Simulation summary

KHgRuCl6 (P312) | r2SCAN+rVV10 | electron mass (in the ab plane): 3.1 m_e | electron mass (along c): 16 m_e
monoclinic ordered Rb0.5Li0.5PuBr4 (P2/m) | r2SCAN+rVV10 | electron mass (along b): 2.5 m_e
orthorhombic Nb3CaO6 (Immm) | r²SCAN | electron mass (along b): 1.2 m_e | electron mass (along a): 1.8 m_e | electron mass (along c): 2.6 m_e
monoclinic V2Nb2MgO8 (C2) | r2SCAN+U | electron mass (at 7° from c): 4.6 m_e | electron mass (at 7° from the normal to the bc plane): 10 m_e
orthorhombic Ag3B6O10I (Pnma) | r²SCAN | electron mass (along a): 0.58 m_e | electron mass (along b): 0.77 m_e | electron mass (along c): 0.80 m_e
SiAsCl (R3m) | r2SCAN+rVV10 | electron mass (in the ab plane): 0.25 m_e | electron mass (along c): 0.95 m_e
triclinic C14H18CdO12S2 (P-1) | r2SCAN+rVV10 | electron mass (at 14° from b): 1.2 m_e | electron mass (at 16° from the normal to the ab plane): 5.2 m_e | electron mass (at 13° from the normal to the bc plane): 8.8 m_e
orthorhombic PdRbCsS2 (Imm2) | r2SCAN+rVV10 | electron mass (along a): 0.75 m_e | electron mass (along b): 1.3 m_e | electron mass (along c): 8.1 m_e